DFT results

| Formula | Symmetry | Method | Remark | ΔHf [eV per atom] | measured |
|---|---|---|---|---|---|
| Bi2SnTe4 | R-3m | rVV10 | - | -0.3 | formation enthalpy = -0.2524 eV/atom (298 K, EMF) |
| NbTiSi4 | P-1 | r2SCAN | - | -0.5 | - |
| Y3N2 | R-3m | vdW-DF3-opt2 | doubtful: it includes the strain energy of another functional's geometry | -1.5 | - |
| SnBa4SiO8 | Pm | r2SCAN+D3(BJ)-ATM | - | -2.8 | - |